Q: What does r2SCAN+rVV10 give for layered hexagonal GaN doped with 16.7 cat% In, held flat (-2% biaxial strain relative to the wurtzite phase's (0001) plane, one Ga40In8N48 SQS cell)?
A: The mean Bader charge of Ga is 1.65 e, the mean Bader charge of In is 1.63 e and the mean Bader charge of N is -1.65 e.

Q: What does r2SCAN+rVV10 give for wurtzite-structure GaN containing 25 at.% zinc and 25 at.% tin relative to total cations (zero pressure, one Ga24Zn12Sn12N48 SQS)?
A: The mean Bader charge of Ga is 1.65 e, the mean Bader charge of Zn is 1.12 e, the mean Bader charge of Sn is 2.02 e and the mean Bader charge of N is -1.61 e.